gaseous Ga(NH2)2, name: diamidogallium | binary-encounter-Bethe (BEB) theory on G0W0 levels//ωB97X-D3(BJ) (remark: not checked against measurements) | Maxwellian-averaged ionization rate coefficient at an electron temperature of 2 eV: 4.7e-16 m³/s | Maxwellian-averaged ionization rate coefficient at an electron temperature of 3 eV: 2.9e-15 m³/s | Maxwellian-averaged ionization rate coefficient at an electron temperature of 5 eV: 1.5e-14 m³/s | Maxwellian-averaged ionization rate coefficient at an electron temperature of 10 eV: 6.9e-14 m³/s
bare GaN(10-10), Cl atom (in Cl2HSi; bonded to Si) of reacted SiHCl3 (split into Cl2HSi (on Ga and N) and Cl (on Ga)), coverage 1.01 per nm² | r2SCAN ΔSCF on r2SCAN+rVV10 geometries (remark: not checked against measurements; other products may be lower) | Cl 2p3/2 core-electron binding energy shift (ΔCEBE) relative to Cl bound to Si in an isolated SiHCl₃ molecule: -1.73 eV | initial-state contribution to the Cl 2p3/2 core-level shift relative to Cl bonded to Si in gas-phase SiHCl₃: -0.31 eV | screening contribution to the Cl 2p3/2 binding energy shift with respect to Cl bound to Si in gaseous SiHCl₃: -1.42 eV
amorphous indium gallium oxide with an atomic In:Ga ratio of 1:1, O atom (bonded to 3 In and 1 Ga; to 3 In without the defect; 2.85 Å from the defect) at interstitial H (charge +1; as a hydroxyl; nearest metals Ga at 2.5 Å, In at 2.6 Å, Ga at 2.6 Å, Ga at 2.7 Å and In at 2.8 Å) | r2SCAN (remark: such values missed their lab check; a learned potential made the glass; includes a lasting rearrangement of the glass) | electric quadrupole coupling constant C_Q of the O-17 nucleus: 1.97 MHz | quadrupolar asymmetry parameter ηQ: 0.48
inward diffusion of S at the stepped Ir(211) surface, 1.4 S atoms/nm², from its most stable site on the surface to that up to 2.15 Å deep | r2SCAN+rVV10 + harmonic transition-state theory on rescaled rev-vdW-DF2 geometries and vibrations (remark: not checked against measurements; the saddle leads to a state with a displaced host atom) | log10 of the rate coefficient in 1/s at 200 °C: -32.9 | log10 of the rate coefficient in 1/s at 300 °C: -24.9 | log10 of the rate coefficient in 1/s at 400 °C: -19.3
amorphous indium gallium oxide with an atomic In:Ga ratio of 2:1, O atom (bonded to 2 In and 2 Ga; 2.31 Å from the defect) at an O vacancy holding one H (charge -1; as H on metal; the missing O was bonded to 1 In and 2 Ga; nearest metals Ga at 1.7 Å, Ga at 1.9 Å, In at 1.9 Å, In at 3.2 Å and In at 3.3 Å) | LAK on r2SCAN geometries (remark: such values missed their lab check; a learned potential made the glass; it may ionize in a larger cell; metals trap two of the electrons, and in HSE06 such forms are almost never as stable as charge +1; the sign means little, as η is near 1) | electric quadrupole coupling constant C_Q of the O-17 nucleus: -2.14 MHz
TiAl3 (I4/mmm), dissolved Be, rich limits set by the pure elements or spontaneous vacancies, ignoring other compounds | PBEsol on r2SCAN geometries (remark: the same calculation in r2SCAN missed its lab check; this route is in doubt) | Ti-rich equilibrium activation enthalpy of diffusion via V_Al, with its most stable site as the zero of energy: 3.05 eV | Q (V_Al mechanism, equilibrium, Al-rich, from the most stable site): 3.59 eV
the reactant complex of the gas-phase protolysis Ta(CH3)2(OH)Cl2 + H2O → Ta(CH3)(OH)2Cl2 + CH4, singlet | r2SCAN-D4//ωB97X-D3(BJ) (remark: not checked against measurements) | enthalpy at 298 K with respect to the infinitely separated reactants: -25.4 kJ/mol
α-cristobalite SiO2(101) with 4.9 single silanols per nm², band of the C-C stretch of CH bonded to two C and Ru (mixed with the bend of CH bonded to two C and Ru; the higher in wavenumber of 2 such; 2 modes per cell) at the reacting site before the step O-Ru(C5H5)(CO)2* + H2O → O-Ru(OH)(CO)2* + CpH (earlier: RuCpEt(CO)2 binds at O-H and loses Et as C2H6), 1.6 nm² cell | rev-vdW-DF2 (remark: not checked against measurements) | IR band intensity per simulation cell (electric field along the surface normal): 0.4 km/mol